At the PBEsol ΔSCF on r2SCAN+rVV10 geometries level, a surface Ti atom (bonded to 5 N, and to Si of the adsorbate; 0.1 Å below the adsorbate-free surface's top heavy atom) beside intact adsorbed Si2Cl6 on bare (100) face of TiN (0.86 nm⁻² coverage) (remark: its lab check passed, but had no case like this; partly dissociated, with a bond stretched by over 18%; its calibration, in a metal, may not carry over) shows a Ti 2p3/2 binding energy (referenced to the Fermi level, calibrated to one measured line) of 454.63 eV.